* TiRhCu2Ni2 (Imm2), 1/1 superlattice: PET-OMat-S (machine-learned potential) formation energy -0.2 eV per atom
* CaBrCl (Cmmm), 1/1 superlattice: WC volume 30 Å³ per atom
* La2AgAuIn6 (P4mm), 2/2 superlattice: DFT-r2SCAN (remark: doubtful: differences from other cells or methods may come from unequal k-meshes, smearings or other settings) density of states within about 0.4 eV of the Fermi level 0.327 states/eV per atom
* Ni3Pd3Cd2 (P-6m2), 1/1 superlattice: rev-vdW-DF2 net magnetic moment 0.2 μB per atom
* TiPtIn (P63/mmc): MACE-MPA-0 (machine-learned potential) volume 17 Å³ per atom
* CoPdPt6Si4 (Pm): PET-OMat-S (machine-learned potential) formation energy -0.6 eV per atom
* ordered Ru2Si0.5Ge0.5 (Pmc21), 1/1 superlattice: DFT-HSE06 (remark: doubtful: it includes the strain energy of another functional's geometry) formation energy -0.4 eV per atom
* ordered In2Se0.5S0.5 (R-3m), 2/2 superlattice: DFT-PBEsol formation energy -0.3 eV per atom
* Co2PtCu3 (Amm2): DFT-PBEsol net magnetic moment 0.6 μB per atom
* NiAs-type TiSe (P63/mmc): DFT-PBEsol density of states within about 0.4 eV of the Fermi level 0.606 states/eV per atom
* VMoGe4 (Cmmm), 1 + 1 superlattice: optPBE-vdW volume 15 Å³ per atom
* ZrCr2Se (Cmcm): DFT-HSE06 (remark: not the ground state; doubtful) calculated band gap 0.0 eV